Calculated properties

We ran r²SCAN with half a core hole on an O atom (of a hydroxyl; neighbours Ga at 1.90 Å (which has 5 O), Ga at 2.01 Å (6 O); H at 0.969 Å; 0.97 Å from the defect) at interstitial H (charge +1; as a hydroxyl; nearest metals Ga at 2.3 Å, Ga at 2.6 Å, Ga at 2.7 Å, Ga at 2.8 Å and Ga at 2.9 Å) in Ga2O3 (amorphous) (remark: such values missed their lab check; a learned potential made the glass; includes a lasting rearrangement of the glass) and found that its ΔE_onset (O K-edge XAS, relative to the same atom without the defect) is 2.01 eV and its change in oxygen K-edge X-ray absorption centroid energy from that of the same atom without the defect is 1.00 eV.
We ran rev-vdW-DF2 on an adlayer of C2H4 on Al/Rh-terminated RhAl(110) (1.01 nm² cell) (remark: not checked against measurements; a forced packing, past saturation) and found that its E_ads per adsorbate at 6.9 nm⁻² (average, negative = bound) is -0.44 eV and its E_ads per adsorbate at 7.9 nm⁻² (average, negative = bound) is -0.12 eV.
We ran r²SCAN+rVV10 on atomic H adsorbed on fluorinated α-Al2O3(1-102), with 8.2 terminal F and 8.2 bridging F per nm² (coverage of 0.82 × 10¹⁴ cm⁻²) (remark: the surface is metastable, as it has a lower form) and found that its sum of the net atomic Bader charges over the adsorbate is 0.02 e, its change in vacuum level on adsorption is -0.03 eV and its absolute Hirshfeld spin moment of the adsorbate is 0.90 Bohr magnetons.
When rock salt-type ZnO:Be (8.33% of cations) (no applied stress, one SQS realization with cell contents Zn44Be4O48) is calculated with HSE06 on r²SCAN+rVV10 geometries (remark: this method missed its lab check), the computed energy band gap (counting any defect levels) is 2.92 eV.